At the PBE level, OsBe3B (Cm) shows a calculated band gap of 0.00 eV.

At the r2SCANh level, CuB6S3 (F4_132) shows a calculated band gap of 1.81 eV.

According to r2SCAN+U, CaFeGe2O6 (C2/c) has a calculated band gap of 1.48 eV.

According to r2SCAN+rVV10, Os2La2S (P6_3/mmc) has a calculated band gap of 0.00 eV.

According to r²SCAN, PtK2As2 (Cmcm) (non-spin-polarized) has a calculated band gap of 0.43 eV.

At the HSE06 level, β-HgB4O7 shows a calculated band gap of 3.57 eV.

According to r²SCAN, Cu2ScLiSb2 (P-3m1) has a calculated band gap of 0.00 eV.

At the an optimally tuned hybrid with spin-orbit coupling level, Ag2RbPS4 (I-42m) shows a calculated band gap of 2.98 eV.

At the r²SCAN level, IrRhB2 (P-6m2) shows a calculated band gap of 0.00 eV.

At the r²SCAN level, Ba3GeTc2O9 (P4/mmm) shows a calculated band gap of 0.00 eV.

At the PBE level, Ir8La2B7 (P1) shows a calculated band gap of 0.00 eV.

According to HSE06, SnGe2P4 (I-4) has a calculated band gap of 0.87 eV.

According to HSE06, Pt3Ba3F16 (P-1) has a calculated band gap of 3.01 eV.

According to HSE06, V2O3F2 (Cmmm) has a calculated band gap of 0.00 eV.

According to HSE06, Sr2OI2 (Ibam) has a calculated band gap of 4.34 eV.

According to HSE06, VBr3 (C2/c) has a calculated band gap of 2.78 eV.